Simulation summary

* C2CoSc [P4/nmm]: PBEsol ratio of the resistivity along the least conductive direction to that along the most conductive 1.89, phonon-limited resistivity along the most conductive direction at 300 K 8.56 μΩ cm, 300 K nanowire resistivity for a square cross section 8 nm on a side 25.9 μΩ cm
* GeLa2Se [P4/mmm]: PBEsol ratio of the resistivity along the least conductive direction to that along the most conductive 1.39, phonon-limited resistivity along the most conductive direction at 300 K 27.43 μΩ cm, 300 K nanowire resistivity for a square cross section 8 nm on a side 68.0 μΩ cm, electron mean free time in the Drude model at 300 K 24.3 fs, ħω_p (PBEsol) 2.58 eV, phonon-limited electrical resistivity at 77 K from the Ziman formula 5.23 μΩ cm
* In3Te4 [R-3m]: PBEsol ratio of the resistivity along the least conductive direction to that along the most conductive 2.13, phonon-limited resistivity along the most conductive direction at 300 K 41.42 μΩ cm, 300 K nanowire resistivity for a square cross section 8 nm on a side 74.8 μΩ cm, electron mean free time in the Drude model at 300 K 9.0 fs, ħω_p (PBEsol) 3.29 eV, phonon-limited electrical resistivity at 77 K from the Ziman formula 11.34 μΩ cm
* Li2AuGe [F-43m]: PBEsol ratio of the resistivity along the least conductive direction to that along the most conductive 1.00, phonon-limited resistivity along the most conductive direction at 300 K 11.98 μΩ cm, 300 K nanowire resistivity for a square cross section 8 nm on a side 23.8 μΩ cm, electron mean free time in the Drude model at 300 K 8.9 fs, ħω_p (PBEsol) 6.79 eV, phonon-limited electrical resistivity at 77 K from the Ziman formula 2.19 μΩ cm
* YAl2Si2 [P-3m1]: PBEsol ratio of the resistivity along the least conductive direction to that along the most conductive 9.36, phonon-limited resistivity along the most conductive direction at 300 K 10.06 μΩ cm, 300 K nanowire resistivity for a square cross section 8 nm on a side 19.6 μΩ cm, electron mean free time in the Drude model at 300 K 15.6 fs, ħω_p (PBEsol) 4.68 eV, phonon-limited electrical resistivity at 77 K from the Ziman formula 1.82 μΩ cm
* Th2RhSi3 [Imm2]: PBEsol ratio of the resistivity along the least conductive direction to that along the most conductive 2.22, phonon-limited resistivity along the most conductive direction at 300 K 30.62 μΩ cm, 300 K nanowire resistivity for a square cross section 8 nm on a side 44.7 μΩ cm, electron mean free time in the Drude model at 300 K 13.0 fs, ħω_p (PBEsol) 3.02 eV, phonon-limited electrical resistivity at 77 K from the Ziman formula 6.68 μΩ cm
* NiRe3 [P63/mmc]: PBEsol ratio of the resistivity along the least conductive direction to that along the most conductive 1.26, phonon-limited resistivity along the most conductive direction at 300 K 7.71 μΩ cm, 300 K nanowire resistivity for a square cross section 8 nm on a side 15.1 μΩ cm
* B4TaW3 [Pmm2]: PBEsol ratio of the resistivity along the least conductive direction to that along the most conductive 1.40, phonon-limited resistivity along the most conductive direction at 300 K 11.16 μΩ cm, 300 K nanowire resistivity for a square cross section 8 nm on a side 20.3 μΩ cm, electron mean free time in the Drude model at 300 K 9.6 fs, ħω_p (PBEsol) 6.28 eV, phonon-limited electrical resistivity at 77 K from the Ziman formula 1.61 μΩ cm
* LuP2Tc4 [Cmmm]: PBEsol ratio of the resistivity along the least conductive direction to that along the most conductive 4.88, phonon-limited resistivity along the most conductive direction at 300 K 15.45 μΩ cm, 300 K nanowire resistivity for a square cross section 8 nm on a side 26.8 μΩ cm, electron mean free time in the Drude model at 300 K 16.8 fs, ħω_p (PBEsol) 3.45 eV, phonon-limited electrical resistivity at 77 K from the Ziman formula 2.80 μΩ cm
* PdTh4Zn [I422]: PBEsol ratio of the resistivity along the least conductive direction to that along the most conductive 1.51, phonon-limited resistivity along the most conductive direction at 300 K 54.07 μΩ cm, 300 K nanowire resistivity for a square cross section 8 nm on a side 64.1 μΩ cm, electron mean free time in the Drude model at 300 K 5.3 fs, ħω_p (PBEsol) 3.64 eV, phonon-limited electrical resistivity at 77 K from the Ziman formula 15.50 μΩ cm
* HNaPd [P4/mmm]: PBEsol ratio of the resistivity along the least conductive direction to that along the most conductive 1.26, phonon-limited resistivity along the most conductive direction at 300 K 5.49 μΩ cm, 300 K nanowire resistivity for a square cross section 8 nm on a side 32.4 μΩ cm
* AsNiSb [Pmn21]: PBEsol ratio of the resistivity along the least conductive direction to that along the most conductive 1.31, phonon-limited resistivity along the most conductive direction at 300 K 13.22 μΩ cm, 300 K nanowire resistivity for a square cross section 8 nm on a side 25.6 μΩ cm, electron mean free time in the Drude model at 300 K 14.1 fs, ħω_p (PBEsol) 4.72 eV, phonon-limited electrical resistivity at 77 K from the Ziman formula 2.50 μΩ cm
* TcPoS [F-43m]: PBEsol ratio of the resistivity along the least conductive direction to that along the most conductive 1.00, phonon-limited resistivity along the most conductive direction at 300 K 27.89 μΩ cm, 300 K nanowire resistivity for a square cross section 8 nm on a side 120.3 μΩ cm
* Au4Si2Y [Cmmm]: PBEsol ratio of the resistivity along the least conductive direction to that along the most conductive 1.22, phonon-limited resistivity along the most conductive direction at 300 K 16.04 μΩ cm, 300 K nanowire resistivity for a square cross section 8 nm on a side 29.0 μΩ cm, electron mean free time in the Drude model at 300 K 8.9 fs, ħω_p (PBEsol) 5.56 eV, phonon-limited electrical resistivity at 77 K from the Ziman formula 3.64 μΩ cm
* CdNZr3 [Pm-3m]: PBEsol ratio of the resistivity along the least conductive direction to that along the most conductive 1.00, phonon-limited resistivity along the most conductive direction at 300 K 44.98 μΩ cm, 300 K nanowire resistivity for a square cross section 8 nm on a side 61.8 μΩ cm, electron mean free time in the Drude model at 300 K 9.8 fs, ħω_p (PBEsol) 3.33 eV, phonon-limited electrical resistivity at 77 K from the Ziman formula 7.18 μΩ cm
* BeSiTi [P63/mmc]: PBEsol ratio of the resistivity along the least conductive direction to that along the most conductive 1.54, phonon-limited resistivity along the most conductive direction at 300 K 9.82 μΩ cm, 300 K nanowire resistivity for a square cross section 8 nm on a side 26.3 μΩ cm, electron mean free time in the Drude model at 300 K 32.3 fs, ħω_p (PBEsol) 3.44 eV, phonon-limited electrical resistivity at 77 K from the Ziman formula 1.02 μΩ cm
* SrHg2Sb [Cmcm]: PBEsol ratio of the resistivity along the least conductive direction to that along the most conductive 3.57, phonon-limited resistivity along the most conductive direction at 300 K 25.54 μΩ cm, 300 K nanowire resistivity for a square cross section 8 nm on a side 37.6 μΩ cm
* Cd2Ni3S2 [R-3m]: PBEsol ratio of the resistivity along the least conductive direction to that along the most conductive 2.95, phonon-limited resistivity along the most conductive direction at 300 K 12.39 μΩ cm, 300 K nanowire resistivity for a square cross section 8 nm on a side 26.7 μΩ cm, electron mean free time in the Drude model at 300 K 22.0 fs, ħω_p (PBEsol) 3.74 eV, phonon-limited electrical resistivity at 77 K from the Ziman formula 2.58 μΩ cm
* BC3Ce3 [P4/mmm]: PBEsol ratio of the resistivity along the least conductive direction to that along the most conductive 7.11, phonon-limited resistivity along the most conductive direction at 300 K 15.74 μΩ cm, 300 K nanowire resistivity for a square cross section 8 nm on a side 31.6 μΩ cm, electron mean free time in the Drude model at 300 K 27.8 fs, ħω_p (PBEsol) 2.82 eV, phonon-limited electrical resistivity at 77 K from the Ziman formula 2.02 μΩ cm
* HNb [Cccm]: PBEsol ratio of the resistivity along the least conductive direction to that along the most conductive 1.14, phonon-limited resistivity along the most conductive direction at 300 K 8.43 μΩ cm, 300 K nanowire resistivity for a square cross section 8 nm on a side 19.9 μΩ cm, electron mean free time in the Drude model at 300 K 15.9 fs, ħω_p (PBEsol) 5.87 eV, phonon-limited electrical resistivity at 77 K from the Ziman formula 1.14 μΩ cm
* In3Se4 [R-3m]: PBEsol ratio of the resistivity along the least conductive direction to that along the most conductive 4.53, phonon-limited resistivity along the most conductive direction at 300 K 40.34 μΩ cm, 300 K nanowire resistivity for a square cross section 8 nm on a side 64.8 μΩ cm
* Bi2CsHTi2 [P4/mmm]: PBEsol ratio of the resistivity along the least conductive direction to that along the most conductive 17.01, phonon-limited resistivity along the most conductive direction at 300 K 16.84 μΩ cm, 300 K nanowire resistivity for a square cross section 8 nm on a side 29.2 μΩ cm, electron mean free time in the Drude model at 300 K 15.6 fs, ħω_p (PBEsol) 3.57 eV, phonon-limited electrical resistivity at 77 K from the Ziman formula 4.14 μΩ cm
* BaPtSb [P-6m2]: PBEsol ratio of the resistivity along the least conductive direction to that along the most conductive 10.11, phonon-limited resistivity along the most conductive direction at 300 K 38.20 μΩ cm, 300 K nanowire resistivity for a square cross section 8 nm on a side 49.6 μΩ cm
* Al3Pd3PtSi [R3]: PBEsol ratio of the resistivity along the least conductive direction to that along the most conductive 1.22, phonon-limited resistivity along the most conductive direction at 300 K 16.11 μΩ cm, 300 K nanowire resistivity for a square cross section 8 nm on a side 30.4 μΩ cm, electron mean free time in the Drude model at 300 K 14.5 fs, ħω_p (PBEsol) 4.28 eV, phonon-limited electrical resistivity at 77 K from the Ziman formula 2.93 μΩ cm